Calculated properties

- AgTi4S8 in C2/m: DFT-r2SCAN ωp 2.15 eV, RMS Fermi velocity 2.79 ×10⁵ m/s, ρ0λ product 31.7 ×10⁻¹⁶ Ω m², minimum plasma frequency 1.19 eV, maximum plasma frequency 2.51 eV, resistivity × MFP along the best axis 23.8 ×10⁻¹⁶ Ω m²
- Tl₂Ag₂USe₄ in #12: r2SCAN+rVV10 me* at 14° from the ab-plane normal 2.8 mₑ, electron mass parallel to the b-axis 3.8 mₑ, effective electron mass at 14° to the a direction 6.0 mₑ
- Ba9In3N2 in P63/mmc: DFT-r2SCAN density of states at the Fermi energy 0.64 per eV per atom
- MgPd₃Au₃ in #176: DFT-r2SCAN Pd 4d partial density of states at the Fermi level per eV per Pd atom 0.28, Au 5d partial density of states at the Fermi level per eV per Au atom 0.088
- Fr₂Te in #225: r2SCAN+rVV10 B0 12 GPa
- NpIClF in #160: r2SCAN+rVV10 computed electronic band gap 2.0 eV
- V₃Cr₂Fe in #123: DFT-r2SCAN Curie temperature (Tc) 1630 K, magnetic transition temperature (MFA) 2310 K, Curie-Weiss temperature θCW -5170 K, energy width of the spin-wave spectrum 832 meV
- Sr₃Cu₂Zn₉ in #71: DFT-r2SCAN ħω_p (intraband, unscreened) 4.88 eV, smallest principal value of unscreened ħω_p 3.99 eV, lowest plasmon energy 10.74 eV, plasmonic quality factor −ε1/ε2 at 633 nm 0.58, solar absorptance αs (opaque) 31 %, visible light transmission (VLT) through a 10 nm film 30 %
- CaLaAg₂ in #123: DFT-r2SCAN real part of the dielectric function at 633 nm -2.8, imaginary part of the dielectric constant at a wavelength of 633 nm 9.7
- Y3Rh4Zn in R-3m: DFT-r2SCAN (remark: metallic, and in good metals electrons carry most of the heat) Pugh's ratio B/G 3.19, speed of longitudinal sound waves 4.57 km s⁻¹, transverse elastic wave velocity vt 2.15 km s⁻¹, Debye velocity 2.42 km s⁻¹, T_Debye 274 K, minimum lattice contribution to the thermal conductivity 0.71 W/(m·K)
- Sr₂CaAl₂Ge₂ in #71: DFT-r2SCAN Bader partial charge averaged over Sr sites 1.32 e, Bader partial charge averaged over Ca sites 1.38 e, Bader partial charge averaged over Ge sites -2.34 e
- YSc in #164: DFT-r2SCAN Y magnetic moment 0.36 μ_B, Sc magnetic moment 0.44 μ_B
- Ru2GeP in P21/c: DFT-r2SCAN average volume per atom 14 Å³ per atom
- BaSr2Ca4 in P3m1: DFT-r2SCAN electron occupation of the 5p subshell per barium atom 6.0, centre of gravity of the occupied Ba 5p states with respect to the Fermi energy -14.41 eV
- V₂Ni₉Ga in #123: DFT-r2SCAN real part of the dielectric function at 633 nm -12, imaginary part of the dielectric constant at a wavelength of 633 nm 42
- YPd₄Cu₃ in #123: DFT-r2SCAN elastic constant C11 204 GPa, elastic constant C12 91.6 GPa, elastic constant C13 134 GPa, elastic constant C33 173 GPa, elastic constant C44 67.2 GPa, elastic constant C66 50.4 GPa
- NiRuSb6 in C2/m: DFT-r2SCAN heat of formation -0.2 eV atom⁻¹
- CsNaSnBr₄ in #11: r2SCAN+rVV10 principal component of the electric field gradient at the cesium site -6.26 ×10²¹ V/m², EFG asymmetry (Cs) 0.60, Cs NQCC (absolute value) 0.519 MHz, highest Cs NQR frequency 0.107 MHz, principal component of the electric field gradient at the sodium site 0.62 ×10²¹ V/m², EFG asymmetry (Na) 0.69
- Ag3Ga2 in Pnma: DFT-r2SCAN interband contribution to ε2 at 3 eV 6.3, interband contribution to ε2 at 5 eV 3.6
- MgMn₆GaGe₅ in #8: DFT-r2SCAN electron occupation of the 4s subshell per germanium atom 1.5, centre of gravity of the occupied Ge 4s states with respect to the Fermi energy -9.04 eV, electron occupation of the 4p subshell per germanium atom 3.1, centre of gravity of the occupied Ge 4p states with respect to the Fermi energy -3.62 eV
- RbIn(SeO4)2 in R-3: DFT-r2SCAN ΔE(VB1–VB2) 0.00 eV
- LaNiPdP2 in P4/nmm: DFT-r2SCAN ħω_p (intraband, unscreened) 3.54 eV, smallest principal value of unscreened ħω_p 2.70 eV, lowest plasmon energy 16.30 eV, solar absorptance αs (opaque) 48 %, visible light transmission (VLT) through a 10 nm film 33 %, width of the energy range where the principal components of Re ε differ in sign 0.00 eV
- CaB4O7 in Pmn21: GW (G0W0@r2SCAN) computed Eg (direct) 11.04 eV, QP renormalization factor Z_VBM 0.82, renormalisation factor Z at the conduction-band minimum 0.86
- Hf2Pd3CuAl2 in P3m1: DFT-r2SCAN ωp 3.77 eV, RMS Fermi velocity 5.08 ×10⁵ m/s, ρ0λ product 19.4 ×10⁻¹⁶ Ω m², minimum plasma frequency 1.85 eV, maximum plasma frequency 4.42 eV, resistivity × MFP along the best axis 14.6 ×10⁻¹⁶ Ω m²